Simulation summary

At the HSE06 level, the B_C-Va_C associate in C (No. 227) (q = -1, S = 1, approx. C3v) (remark: such values missed their lab check; not corrected for spin contamination) shows a ZFS parameter D (spin-spin only) of 4361 MHz and a magnitude of the zero-field splitting parameter E (spin-spin contribution only) of 0.00 MHz.

According to DD-PBE0 on HSE06 geometries, the B_C defect in 4H-SiC (No. 186) (4H phase, +1 charge state, spin-1 state, on the C k site, near-Cs symmetry) (remark: such values missed their lab check; the ground state is unsure; not corrected for spin contamination; values under 150 MHz may be the supercell's) has a ZFS parameter D (spin-spin only) of 2717 MHz and a magnitude of the zero-field splitting parameter E (spin-spin contribution only) of 21 MHz.

According to PBEsol on HSE06 geometries, the C_N defect in AlN (charge state +1, total spin 1, approximate point group C1) (remark: such values missed their lab check; not corrected for spin contamination; values under 150 MHz may be the supercell's) has a ZFS parameter D (spin-spin only) of 11270 MHz and a magnitude of the zero-field splitting parameter E (spin-spin contribution only) of 51 MHz.

At the DD-PBE0 on HSE06 geometries level, the Va_Si-H_i associate in low quartz (SiO2) (charge state +1, total spin 1, approximate point group C1) (remark: such values missed their lab check; not corrected for spin contamination; values under 150 MHz may be the supercell's) shows a ZFS parameter D (spin-spin only) of 63209 MHz and a magnitude of the zero-field splitting parameter E (spin-spin contribution only) of 46 MHz.

At the DD-PBE0 on HSE06 geometries level, interstitial N in InGaZnO4 (P2/m) (Ga and Zn ordered in rows, charge +1, spin 1, about Cs symmetry) (remark: such values missed their lab check; this charge is never the stable one; not corrected for spin contamination; values under 150 MHz may be the supercell's) shows a ZFS parameter D (spin-spin only) of 33730 MHz and a magnitude of the zero-field splitting parameter E (spin-spin contribution only) of 83 MHz.

At the HSE06 level, Sn on Si's site next to a vacancy of Si in diamond cubic Si (Fd-3m) (charge 0, spin 1, about D3d symmetry) (remark: such values missed their lab check; the ground state is unsure; not corrected for spin contamination) shows a ZFS parameter D (spin-spin only) of 272 MHz and a magnitude of the zero-field splitting parameter E (spin-spin contribution only) of 0.00 MHz.